{"formula": "C15H13Cl3EuN3O", "sg": "P-1", "xc": "r2SCAN+rVV10", "mean Bader charge (N) [e]": -1.33, "mean Bader charge (H) [e]": 0.18, "mean Bader charge (Eu) [e]": 2.08, "mean Bader charge (C) [e]": 0.20, "mean Bader charge (O) [e]": -1.24, "mean Bader charge (Cl) [e]": -0.73}
{"formula": "CsTlS2O8", "sg": "P-3", "xc": "r2SCAN", "mean Bader charge (Cs) [e]": 0.93, "mean Bader charge (Tl) [e]": 1.88, "mean Bader charge (S) [e]": 4.07, "mean Bader charge (O) [e]": -1.37}